Simulation summary

* baddeleyite (zirconia), complex of a hydrogen interstitial defect and a chlorine-for-oxygen substitution, charge -1, spin 1/2, on the O site with 3 Zr at a mean 2.09 Å, about C1 symmetry, nucleus: Zr with 7 O at 2.05 to 2.34 Å and 1 Cl at 3.28 Å, 4.02 Å from the atom with the most spin: PBEsol on HSE06 geometries (remark: not checked against measurements; the sign means little, as η is near 1) ⁹¹Zr nuclear quadrupole coupling constant (NQCC) -28.0 MHz
* ordered Hf0.5Zr0.5O2 in #7, complex of a vacancy on the oxygen sublattice and a silicon-for-hafnium substitution, polar orthorhombic phase, Hf and Zr in alternate (001) planes, charge -1, spin 1/2, on the O site with 2 Hf and 1 Zr at a mean 2.11 Å, about C1 symmetry, nucleus: Zr with 7 O at 2.09 to 2.29 Å, 3.12 Å from the atom with the most spin: DD-PBE0 on HSE06 geometries ⁹¹Zr nuclear quadrupole coupling constant (NQCC) 18.6 MHz, local spin population from Voronoi analysis 0.090 electrons